{"formula": "Sr5Zn4", "sg": "C2/m, monoclinic", "xc": "r²SCAN", "permittivity at 633 nm (ε1)": -9.0, "permittivity at 633 nm (ε2)": 7.1}
{"formula": "NiGeSbO6", "sg": "P-31c, trigonal", "xc": "r²SCAN+U", "energy of formation [eV per atom]": -1.43}
{"formula": "AlAsS3", "sg": "C2/m, monoclinic", "xc": "HSE06", "calculated least direct gap [eV]": 2.02, "calculated band gap with spin-orbit coupling [eV]": 1.99}
{"formula": "Li2Sn3Br8", "sg": "C2/m, monoclinic", "xc": "r²SCAN+rVV10", "nearest neighbours (Li–Br) [Å]": 2.51, "nearest neighbours (Sn–Br) [Å]": 2.89}
{"formula": "CaAu6Zn3", "sg": "P1, triclinic", "xc": "r²SCAN", "states at the Fermi level [per eV per atom]": 0.37}
{"formula": "LiLaEuS3", "sg": "C2/m", "xc": "r²SCAN", "net moment [μB per atom]": 0.00}
{"formula": "Mg5InGa", "sg": "C2/c, monoclinic", "xc": "r²SCAN", "interband ε2 (0.5 eV)": 87, "interband ε2 (0.75 eV)": 63, "interband ε2 (1 eV)": 59, "interband ε2 (1.25 eV)": 62, "interband ε2 (1.5 eV)": 51, "interband ε2 (2 eV)": 25}
{"formula": "C18H24Br4I2S8", "sg": "C2/m, monoclinic", "xc": "r²SCAN+rVV10", "hole mass (at 3° from the normal to the ab plane) [m_e]": 2.8, "hole mass (along b) [m_e]": 5.0, "hole mass (at 3° from a) [m_e]": 17}
{"formula": "NaSrFeF6", "sg": "P212121", "xc": "r²SCAN+U", "other spins edge below the valence band top [eV]": 0.86, "other spins edge above the conduction band bottom [eV]": 2.76}
{"formula": "TbPuPBr2", "sg": "P3m1, trigonal", "xc": "r²SCAN+rVV10", "mean Bader basin volume (Tb) [Å³]": 17.0, "mean Bader basin volume (Pu) [Å³]": 21.6, "mean Bader basin volume (P) [Å³]": 27.7, "mean Bader basin volume (Br) [Å³]": 35.7}
{"formula": "hexagonal HoH3", "xc": "r²SCAN", "colour CIELAB (L*)": 58, "colour CIELAB (a*)": 1, "colour CIELAB (b*)": -5, "colour CIELAB (C*)": 5}
{"formula": "Cs2SrCaI6", "sg": "Fm-3m, cubic", "xc": "HSE06", "calculated band gap [eV]": 4.73}
{"formula": "Ag2TiGeO5", "sg": "Cmc21, orthorhombic", "xc": "HSE06", "calculated least direct gap [eV]": 2.47, "calculated band gap with spin-orbit coupling [eV]": 2.43}
{"formula": "Ca2Ge3O8", "sg": "C2/m, monoclinic", "xc": "r²SCAN", "distance to the next valence band [eV]": 0.15}
{"formula": "Ba8Sn2Sb", "sg": "C2/m, monoclinic", "xc": "r²SCAN", "electrons per atom (filled shells, Ba 5p)": 6.0, "band centre from the Fermi level (filled shells, Ba 5p) [eV]": -14.54, "electrons per atom (filled shells, Sn 5s)": 1.7, "band centre from the Fermi level (filled shells, Sn 5s) [eV]": -6.55, "electrons per atom (filled shells, Sn 5p)": 4.3, "band centre from the Fermi level (filled shells, Sn 5p) [eV]": -1.19}
{"formula": "Zn3WN4", "sg": "I-42m, tetragonal", "xc": "r²SCAN", "field gradient Vzz (W) [×10²¹ V/m²]": 0.88, "field gradient's asymmetry (W)": 0.00, "field gradient Vzz (N) [×10²¹ V/m²]": -1.29, "field gradient's asymmetry (N)": 0.10, "quadrupole coupling size (N) [MHz]": 0.637, "highest NQR line (N) [MHz]": 0.494}
{"formula": "Fr4Ca3H10", "sg": "I4/mmm, tetragonal", "xc": "r²SCAN", "mean electron mass [electron masses]": 0.62}
{"formula": "K3MgBr5", "sg": "I4/mcm", "xc": "r²SCAN+rVV10 shifted to the HSE06 gap", "refractive index at long wavelengths": 1.69, "electronic permittivity": 2.85, "refractive index at 589 nm": 1.72, "birefringence at long wavelengths": 0.006, "birefringence at 589 nm": 0.006, "Abbe number": 37}
{"formula": "Y3Au7Ge4", "sg": "C2/m, monoclinic", "xc": "r²SCAN", "mean interband ε2 from 800 to 2500 nm": 34}
{"formula": "CaRhIn4", "sg": "Pmma, orthorhombic", "xc": "r²SCAN", "shear modulus [GPa]": 38.3, "Young's modulus [GPa]": 96.8, "Poisson ratio": 0.26, "density [g/cm³]": 7.24, "hydrostatic bulk modulus [GPa]": 68.1, "universal anisotropy index": 0.25}
{"formula": "Pd2AuBi", "sg": "P4/mmm, tetragonal", "xc": "r²SCAN", "states at Fermi level with spin-orbit coupling [per eV per atom]": 0.55}
{"formula": "Sc6Ni5Zn", "sg": "Cmmm", "xc": "r²SCAN", "wavelength (dip in reflectance) [nm]": 570, "reflectance (dip in reflectance) [%]": 33}
{"formula": "Ge(SeO3)2", "sg": "Pa-3, cubic", "xc": "r²SCAN", "mean electron mass [electron masses]": 0.44}
{"formula": "ScNi4Cd", "sg": "F-43m, cubic", "xc": "r²SCAN", "nearest neighbours (Ni–Ni) [Å]": 2.40, "nearest neighbours (Ni–Cd) [Å]": 2.82, "nearest neighbours (Sc–Ni) [Å]": 2.83}
{"formula": "Rb2HgV2O7", "sg": "R-3m", "xc": "HSE06", "calculated least direct gap [eV]": 4.69, "calculated band gap with spin-orbit coupling [eV]": 4.53, "calculated least direct gap with spin-orbit coupling [eV]": 4.62}
{"formula": "C16H15N2O3P", "sg": "P-1, triclinic", "xc": "r²SCAN+rVV10", "field gradient Vzz (P) [×10²¹ V/m²]": 3.71, "field gradient's asymmetry (P)": 0.32}
{"formula": "Ba2SrBiN", "sg": "P4/mmm", "xc": "r²SCAN+rVV10", "volume [Å³ per atom]": 31.8}
{"formula": "Cs4KPu3Cl12", "sg": "Im-3m", "xc": "r²SCAN+U", "nearest neighbours (Pu–Cl) [Å]": 2.73, "nearest neighbours (K–Cl) [Å]": 2.94, "nearest neighbours (Cs–Cl) [Å]": 4.01}
{"formula": "Rb2La2CeS6", "sg": "C2/m, monoclinic", "xc": "HSE06", "calculated band gap [eV]": 2.52}
{"formula": "Nb4AgGaC2", "sg": "P-6m2, hexagonal", "xc": "r²SCAN", "plasma frequency [eV]": 3.60, "rms Fermi velocity [×10⁵ m/s]": 3.96, "resistivity times mean free path [×10⁻¹⁶ Ω m²]": 16.3, "lowest plasma frequency [eV]": 1.75, "highest plasma frequency [eV]": 4.22, "resistivity times mean free path along best axis [×10⁻¹⁶ Ω m²]": 11.9}
{"formula": "BaNiBi2", "sg": "Cmcm, orthorhombic", "xc": "r²SCAN+rVV10", "energy of formation [eV per atom]": -0.56}
{"formula": "BaSr2PbCl8", "sg": "Pmmm, orthorhombic", "xc": "r²SCAN+rVV10", "electrons per atom (filled shells, Ba 5p)": 6.0, "band centre from the valence band top (filled shells, Ba 5p) [eV]": -10.45, "electrons per atom (filled shells, Pb 6s)": 2.0, "band centre from the valence band top (filled shells, Pb 6s) [eV]": -5.59, "electrons per atom (filled shells, Pb 6p)": 1.2, "electrons per atom (filled shells, Cl 3p)": 5.7}